{"formula": "BiCu3Ni4O12", "sg": "Im-3", "xc": "r²SCAN, with independent particles", "Im(ñ) of the film at 248 nm": 1.09, "film refractive index at 248 nm": 1.63}
{"formula": "FeCo6", "sg": "C2/m", "xc": "r²SCAN, with independent particles", "Im(ñ) of the film at 248 nm": 2.41, "film refractive index at 248 nm": 0.98}
{"formula": "NaAu3O4", "sg": "P21/c", "xc": "r²SCAN with the gap of HSE06, with independent particles", "Im(ñ) of the film at 248 nm": 1.16, "film refractive index at 248 nm": 2.40}
{"formula": "VIr2", "sg": "I41/amd", "xc": "r²SCAN, with independent particles", "Im(ñ) of the film at 248 nm": 3.29, "film refractive index at 248 nm": 1.51}